{"compound": "EuI2", "space_group": "Pnma", "system": "(100) surface, 12.1 Å film", "method": "hybrid DFT (HSE06)", "net magnetic moment μ [μ_B/atom]": 2.33}
{"compound": "Al1 Nb2 Ru6 Ti3", "space_group": "#25", "system": "vanadium substituting for Ti (next to 8 Ru), 1-in-6 replacement", "method": "DFT (r2SCAN)", "cell length a [angstrom]": 3.089, "b-axis lattice constant [angstrom]": 6.149, "cell length c [angstrom]": 9.217, "mean distance between the dopant and its 8 nearest neighbours [angstrom]": 2.650, "relative change in mean atomic volume [%]": -0.687}
{"compound": "Ag1 Cu8", "space_group": "#148", "method": "DFT-PBEsol", "C33 [GPa]": 264.6, "C44 [GPa]": 44.58, "ν_VRH": 0.366, "vL (polycrystal) [km/s]": 4.843, "S-wave velocity of the polycrystalline material [km/s]": 2.225, "Debye temperature (elastic) [K]": 326.4}
{"compound": "Al1 Ga4 P3 Sb2", "space_group": "#8", "system": "(010) face, film thickness 8.1 Å", "method": "HSEsol+SOC", "calculated lowest direct bandgap [eV]": 1.690}
{"compound": "Mo1 Se1 Te7 W3", "space_group": "#156", "system": "neutral Se-on-W antisite defect (site 1 of 3), relative to the pure elements, supercell of 36 atoms", "method": "rVV10", "formation enthalpy [eV]": 2.47}
{"compound": "Au1 Ba1 Ga2 Zn1", "space_group": "#119", "system": "(100) face, film thickness 6.9 Å", "method": "PET-OMat-S (machine-learned potential)", "surface energy σ [J m-2]": 0.56}
{"compound": "Cd1 In4 S1 Sb4", "space_group": "#160", "system": "(11-20) face, film thickness 4.5 Å", "method": "HSEsol", "calculated electronic band gap [eV]": 1.75}
{"compound": "NbCr4Ga", "space_group": "F-43m", "system": "neutral Nb vacancy, 24-atom cell", "method": "r2SCAN+rVV10", "N(E) within ~0.4 eV of EF [states/eV per atom]": 0.777}